Calculated properties

When L12 CrNi3 is calculated with r2SCAN meta-GGA, the density of states within about 0.4 eV of the Fermi energy is 1.158 states/eV per atom, the DOS spin polarization near E_F is 64.82 %, the Hill-averaged shear modulus G_H is 95.71 GPa, the VRH Young's modulus is 246.9 GPa, the single-crystal elastic constant C11 is 262.3 GPa and the single-crystal elastic constant C12 is 162.7 GPa.
We ran HSE06 hybrid DFT on the O_N defect in rhombohedral Nb5C4N (R-3m) (substitution level 1/4) and found that its density of states within about 0.4 eV of the Fermi energy is 0.297 states/eV per atom.
We ran DFT (PBEsol) on a neutral Nb vacancy (site 3 of 3) in Nb7Rh (R-3m) (32-atom cell) and found that its density of states within about 0.4 eV of the Fermi energy is 0.937 states/eV per atom.
When the Ga_Ge defect (site 2 of 4) in orthorhombic SnGe5 (C2221) (substitution level 1/20) is calculated with r2SCAN meta-GGA, the density of states within about 0.4 eV of the Fermi energy is 0.147 states/eV per atom.
We ran HSEsol on the N_i[0] defect in monoclinic Zr5N5O2 (C2/m) (supercell of 36 atoms) and found that its density of states within about 0.4 eV of the Fermi energy is 0.074 states/eV per atom.
When the B_i[0] defect in tetragonal Ba2Cu4SnSb3 (P-4m2) (supercell of 30 atoms) is calculated with HSEsol, the density of states within about 0.4 eV of the Fermi energy is 0.267 states/eV per atom.
We ran DFT-LDA on B5N4As (Imm2) and found that its density of states within about 0.4 eV of the Fermi energy is 0.020 states/eV per atom.
When Ir4Pt5 (I4/mmm) is calculated with r2SCAN meta-GGA, the density of states within about 0.4 eV of the Fermi energy is 1.348 states/eV per atom.
We ran r2SCAN meta-GGA on the Va_Pd[0] defect in tetragonal FeCo2PdNi4 (P-4m2) (supercell of 32 atoms) and found that its density of states within about 0.4 eV of the Fermi energy is 0.834 states/eV per atom, its DOS spin polarization near E_F is -66.81 %, its total magnetization of the cell is 39.57 μB and its largest on-site spin moment is 3.086 μB.
We ran r2SCAN meta-GGA on rhombohedral HfNb2MoO6 (R3) and found that its density of states within about 0.4 eV of the Fermi energy is 0.555 states/eV per atom.
When the Se_S defect (site 2 of 2) in trigonal ZrPt2S2Te4 (P3m1) (substitution level 1/8) is calculated with rev-vdW-DF2, the density of states within about 0.4 eV of the Fermi energy is 0.432 states/eV per atom.
We ran DFT (PBEsol) on the Va_C[0] defect in cubic Hf3ZrCN3 (Pm-3m) (supercell of 32 atoms) and found that its density of states within about 0.4 eV of the Fermi energy is 0.320 states/eV per atom.